Q: What does DFT (PBE) give for PrVO2S [P4/mmm] (remark: doubtful)?
A: The density of states within about 0.2 eV of the Fermi level is 1.886 states/eV per atom.

Q: What does DFT (PBEsol) give for Ni2MgGe [Fm-3m]?
A: The density of states within about 0.2 eV of the Fermi level is 0.520 states/eV per atom, the mean Fermi velocity is 5.915 10⁵ m/s, the shear modulus (Hill average) is 44.87 GPa, the Young's modulus (Hill average) is 121.9 GPa, the elastic constant C11 is 171.7 GPa and the elastic constant C12 is 129.8 GPa.

Q: What does r²SCAN+rVV10 give for Ru6GeSi [P4/mmm, tetragonal]?
A: The density of states within about 0.2 eV of the Fermi level is 1.123 states/eV per atom, the spin polarisation near the Fermi level is -14.40 % and the largest spin moment on one atom is 1.030 μB.

Task: estimate the DFT (PBE) result for ZrCrN2 [P4/mmm].
Answer: density of states within about 0.2 eV of the Fermi level 0.373 states/eV per atom, mean Fermi velocity 5.471 10⁵ m/s, spin polarisation near the Fermi level 28.00 % and largest spin moment on one atom 2.855 μB

Q: What does DFT (PBE) give for WNi2Al [Fm-3m] (at 4 GPa)?
A: The density of states within about 0.2 eV of the Fermi level is 0.653 states/eV per atom.

Q: What does r²SCAN+rVV10 give for GaAgSeTe [Cm, monoclinic] (uniaxial strain ε = -0.8% along [001])?
A: The density of states within about 0.2 eV of the Fermi level is 0.356 states/eV per atom and the mean Fermi velocity is 6.716 10⁵ m/s.

Q: What does DFT (PBE) give for NiAu2Fe [P4/mmm, tetragonal] (remark: not the ground state)?
A: The density of states within about 0.2 eV of the Fermi level is 1.137 states/eV per atom, the spin polarisation near the Fermi level is -73.52 % and the largest spin moment on one atom is 3.178 μB.

Q: What does DFT (PBE) give for Pb3GeSn2 [Imm2, orthorhombic] ((010) plane strained biaxially by +4.5%, remaining dimensions unchanged)?
A: The density of states within about 0.2 eV of the Fermi level is 0.260 states/eV per atom, the energy relative to the unstrained cell is 32.59 meV/atom and the mean in-plane stress, positive in tension is 2.675 GPa.

Q: What does TPSS give for PbSiSe3 [R3m]?
A: The density of states within about 0.2 eV of the Fermi level is 0.227 states/eV per atom.

Q: What does WC give for Mo2WGeSi5 [Cm, monoclinic] (uniaxial strain ε = -1.2% along [010])?
A: The density of states within about 0.2 eV of the Fermi level is 0.096 states/eV per atom.

Q: What does DFT (PBE) give for a sheet of Ti3Se5S (+1% biaxial strain in its plane)?
A: The density of states within about 0.2 eV of the Fermi level is 0.222 states/eV per atom, the energy relative to the unstrained cell is 1.272 meV/atom and the mean in-plane stress, positive in tension is 0.808 N/m.

Task: estimate the DFT (PBE) result for Sr2HgOsO6 [Fm-3m].
Answer: density of states within about 0.2 eV of the Fermi level 0.445 states/eV per atom, spin polarisation near the Fermi level 99.68 % and largest spin moment on one atom 1.271 μB